Calculated properties

At the r2SCAN meta-GGA level, PtPdSi2 (No. 11) shows a DOS at EF of 0.24 per eV per atom.